{"compound": "La4N2Sb3", "space_group": "C2/m", "method": "r²SCAN+rVV10", "n(La 5d) per atom summed over filled states": 1.8, "normalized first moment of the occupied La 5d projected density of states about EF [eV]": -2.22, "n(La 4f) per atom summed over filled states": 0.2, "normalized first moment of the occupied La 4f projected density of states about EF [eV]": -1.36, "n(Sb 5s) per atom summed over filled states": 1.6, "normalized first moment of the occupied Sb 5s projected density of states about EF [eV]": -8.42}
{"compound": "Ge13PSi18", "space_group": "Pm", "method": "DFT-r2SCAN", "n(Ge 4s) per atom summed over filled states": 1.3, "normalized first moment of the occupied Ge 4s projected density of states about EF [eV]": -10.14, "n(Ge 4p) per atom summed over filled states": 2.8, "normalized first moment of the occupied Ge 4p projected density of states about EF [eV]": -4.52, "n(Si 3p) per atom summed over filled states": 2.7, "normalized first moment of the occupied Si 3p projected density of states about EF [eV]": -4.78}
{"compound": "SbScTe3", "space_group": "Pnma", "method": "r²SCAN+rVV10", "n(Sc 3d) per atom summed over filled states": 1.7, "barycentre of the filled part of the Sc 3d band referenced to the valence band edge Ev [eV]": -2.05, "n(Sb 5s) per atom summed over filled states": 1.9, "barycentre of the filled part of the Sb 5s band referenced to the valence band edge Ev [eV]": -9.08, "n(Sb 5p) per atom summed over filled states": 2.7, "n(Te 5s) per atom summed over filled states": 1.8}
{"compound": "BaBr6PbRb2", "space_group": "P21/c", "method": "r²SCAN+rVV10", "n(Rb 4p) per atom summed over filled states": 6.0, "barycentre of the filled part of the Rb 4p band referenced to the valence band edge Ev [eV]": -9.36, "n(Ba 5p) per atom summed over filled states": 6.0, "barycentre of the filled part of the Ba 5p band referenced to the valence band edge Ev [eV]": -11.39, "n(Pb 6s) per atom summed over filled states": 2.0, "barycentre of the filled part of the Pb 6s band referenced to the valence band edge Ev [eV]": -6.07}
{"compound": "MnSb2O6", "space_group": "P-31m", "method": "r²SCAN+U", "n(O 2p) per atom summed over filled states": 5.1, "barycentre of the filled part of the O 2p band referenced to the valence band edge Ev [eV]": -3.18}
{"compound": "AlIn3Sr", "space_group": "I4mm", "method": "DFT-r2SCAN", "n(In 5s) per atom summed over filled states": 1.1, "normalized first moment of the occupied In 5s projected density of states about EF [eV]": -5.86, "n(In 5p) per atom summed over filled states": 2.2, "normalized first moment of the occupied In 5p projected density of states about EF [eV]": -3.11, "n(Al 3p) per atom summed over filled states": 2.4, "normalized first moment of the occupied Al 3p projected density of states about EF [eV]": -3.12}
{"compound": "MoV2", "space_group": "I4/mmm", "method": "DFT-r2SCAN", "n(V 3d) per atom summed over filled states": 3.9, "normalized first moment of the occupied V 3d projected density of states about EF [eV]": -1.43, "n(Mo 4d) per atom summed over filled states": 5.4, "normalized first moment of the occupied Mo 4d projected density of states about EF [eV]": -2.15}
{"compound": "As3Ba2Zn2", "space_group": "C2/m", "method": "r²SCAN+rVV10", "n(As 4p) per atom summed over filled states": 4.7, "barycentre of the filled part of the As 4p band referenced to the valence band edge Ev [eV]": -2.50}